Task: estimate the r²SCAN+SOC result for a (10-11) slab of Cu2Mg4Y (R-3m, no. 166) (4.1 Å thick layer).
Answer: density of states within about 0.2 eV of the Fermi level 0.635 states/eV per atom

Task: estimate the MS-B86bl result for a (100) slab of CSi7 (C2/m, no. 12) (3.7 Å thick layer).
Answer: density of states within about 0.2 eV of the Fermi level 0.395 states/eV per atom

Q: What does HISS give for a (100) slab of B2Mn2Zr (I4/mmm, no. 139) (8.4 Å thick layer)?
A: The density of states within about 0.2 eV of the Fermi level is 0.347 states/eV per atom, the spin polarisation near the Fermi level is 8.86 % and the largest spin moment on one atom is 4.082 μB.

Task: estimate the DFT-PBEsol result for a (100) slab of AlLuSi (Cmcm, no. 63) (7.9 Å thick layer) (remark: doubtful).
Answer: density of states within about 0.2 eV of the Fermi level 0.464 states/eV per atom

Task: estimate the v2-sregTM result for the (0001) surface of Ag3Sn (P63/mmc) (9.5 Å film).
Answer: density of states within about 0.2 eV of the Fermi level 0.266 states/eV per atom

Q: What does DFT-r2SCAN give for Sn2Ta (P6_422, no. 181)?
A: The density of states within about 0.2 eV of the Fermi level is 0.473 states/eV per atom.

Task: estimate the DFT-r2SCAN result for the (100) surface of LaRh2P2 (P4/nmm) (6.2 Å film).
Answer: density of states within about 0.2 eV of the Fermi level 0.494 states/eV per atom

Task: estimate the r²SCAN+rVV10+SOC result for a (100) slab of CaN6Y3Zr2 (C2/m, no. 12) (7.1 Å thick layer).
Answer: density of states within about 0.2 eV of the Fermi level 0.166 states/eV per atom

Q: What does EV93 give for the (100) surface of Mg2Pd3Zn4 (C2/m) (8.3 Å film)?
A: The density of states within about 0.2 eV of the Fermi level is 0.336 states/eV per atom.

Task: estimate the DFT-r2SCAN result for a (110) slab of CoNiPt4 (P4/mmm, no. 123) (7.7 Å thick layer).
Answer: density of states within about 0.2 eV of the Fermi level 0.967 states/eV per atom, spin polarisation near the Fermi level -42.94 % and largest spin moment on one atom 2.305 μB

Q: What does DFT-r2SCAN give for a (110) slab of InPdTiZr (P4mm, no. 99) (10.6 Å thick layer)?
A: The density of states within about 0.2 eV of the Fermi level is 0.876 states/eV per atom.

Q: What does DFT-HSE06 give for La2MgY (P4mm, no. 99)?
A: The density of states within about 0.2 eV of the Fermi level is 1.070 states/eV per atom and the mean Fermi velocity is 3.317 10⁵ m/s.

Q: What does DFT-PBEsol give for a (001) slab of Cr (Pm-3n, no. 223) (8.4 Å thick layer)?
A: The density of states within about 0.2 eV of the Fermi level is 1.322 states/eV per atom.

Task: estimate the DFT-r2SCAN result for SmPt2Ge2 (P4/nmm).
Answer: density of states within about 0.2 eV of the Fermi level 0.934 states/eV per atom, spin polarisation near the Fermi level 59.61 % and largest spin moment on one atom 5.298 μB

Task: estimate the BEEF-vdW result for a (100) slab of As2Pd8Sn (P-1, no. 2) (8.9 Å thick layer).
Answer: density of states within about 0.2 eV of the Fermi level 0.439 states/eV per atom

Q: What does DFT-HSE06 give for a (110) film of AuSc (ca. 14 Å thick, outermost scandium exchanged for titanium)?
A: The density of states within about 0.2 eV of the Fermi level is 0.457 states/eV per atom, the spin polarisation near the Fermi level is 7.17 % and the largest spin moment on one atom is 1.672 μB.

Q: What does r²SCAN+D3(BJ) give for a (010) slab of SSc6Se5 (C2/m, no. 12) (11.4 Å thick layer)?
A: The density of states within about 0.2 eV of the Fermi level is 0.315 states/eV per atom.

Task: estimate the DFT-r2SCAN result for a (10-10) film of La2PdAl6 (about 10 Å thick (on the ordered crystal's own axes), with Ga for the outermost Al).
Answer: density of states within about 0.2 eV of the Fermi level 0.421 states/eV per atom

Q: What does WC give for a (010) slab of AgNi2Sn (Ama2, no. 40) (9.6 Å thick layer)?
A: The density of states within about 0.2 eV of the Fermi level is 0.823 states/eV per atom.

Task: estimate the DFT-PBEsol result for a (001) slab of In4Mg4Sn (I4/mmm, no. 139) (4.4 Å thick layer).
Answer: density of states within about 0.2 eV of the Fermi level 0.505 states/eV per atom

Task: estimate the optB88-vdW result for a (010) slab of Ag2CaMg5 (Immm, no. 71) (8.7 Å thick layer) (remark: doubtful).
Answer: density of states within about 0.2 eV of the Fermi level 0.571 states/eV per atom

Q: What does LDA (VWN) give for a (101) slab of AuIn4Pd (P4/mmm, no. 123) (14.9 Å thick layer)?
A: The density of states within about 0.2 eV of the Fermi level is 0.435 states/eV per atom.

Q: What does DFT-HSE06 give for Ge3Si3Ta2W (C2, no. 5)?
A: The density of states within about 0.2 eV of the Fermi level is 0.184 states/eV per atom.

Q: What does r²SCAN+D3(BJ) give for a sheet of BiCuZn (Cmcm, no. 63) (2 monolayers)?
A: The density of states within about 0.2 eV of the Fermi level is 0.243 states/eV per atom.

Task: estimate the DFT-HSE06 result for CaRuNiSi2 (I-4m2).
Answer: density of states within about 0.2 eV of the Fermi level 0.248 states/eV per atom

Q: What does vdW-DF2 give for a (001) slab of Ag6Al (C2/m, no. 12) (6.3 Å thick layer)?
A: The density of states within about 0.2 eV of the Fermi level is 0.279 states/eV per atom.

Q: What does HLE17 give for TaW2Mo (F-43m)?
A: The density of states within about 0.2 eV of the Fermi level is 0.510 states/eV per atom and the mean Fermi velocity is 6.908 10⁵ m/s.

Task: estimate the r²SCAN+SOC result for PdTa (P4/nmm, no. 129).
Answer: density of states within about 0.2 eV of the Fermi level 0.520 states/eV per atom and mean Fermi velocity 4.918 10⁵ m/s

Q: What does DFT-r2SCAN give for AlGa2Ni3 (P-3m1, no. 164)?
A: The density of states within about 0.2 eV of the Fermi level is 0.418 states/eV per atom.

Q: What does DFT-r2SCAN give for a (100) film of CaY2Zn2 (around 12 Å in thickness, indices relative to the ordered structure's axes, outermost Y exchanged for Sc)?
A: The density of states within about 0.2 eV of the Fermi level is 1.018 states/eV per atom.

Q: What does DFT (LDA) give for a (11-20) slab of AgAu2Zn (R-3m, no. 166) (5.8 Å thick layer)?
A: The density of states within about 0.2 eV of the Fermi level is 0.385 states/eV per atom.

Task: estimate the DFT-PBEsol result for the (110) surface of Ba3Mg2Zn (P4/mmm) (11.6 Å film) (remark: doubtful).
Answer: density of states within about 0.2 eV of the Fermi level 1.112 states/eV per atom